Calculations on a Sr-on-Hf substitution neighboring a Ta-on-Hf substitution in o-HfO2 in Pca21, no. 29 with DFT (r2SCAN) (remark: some electrons of Sr_Hf–Ta_Hf(-6) may be the host's own; Sr_Hf–Ta_Hf(-6) may not be converged; some electrons of Ta_Hf(-4) may be the host's own) yield a complex binding energy (Sr_Hf^-2 + Ta_Hf^-4 → (Sr_Hf–Ta_Hf)^-6, positive means attraction) of -0.91 eV.